Simulation summary

Crystal & Symmetry & Case & Method & Magnetic moment [μB/atom] \\
\hline
NaTbSe2 & R-3m, #166 & -3% biaxial strain in the (11-20) plane & HSE & 1.5 \\
MnCo2Pd & P3m1 & - & r²SCAN & 2.0 \\
La3Cr2N6 & I4/mmm & spins alternating (110) planes & AM05 & 0.0 \\
Co4CuNiAl2 & Cmmm, #65 & - & rMS-RPBEl & 0.7 \\
Co2Pt2Cu3 & C2/m, #12 & +1.5% biaxial strain in the (001) plane & GGA-PBEsol & 0.5 \\
Ti3Sn & Pm-3m, #221 & on the lattice of Sc3Sn & r2SCAN+SOC & 1.3 \\
CeZnMg & P63/mmc, #194 & - & HSE & 0.5 \\
TiMnCo2 & P4/mmm, #123 & - & DFT-LDA & 1.0 \\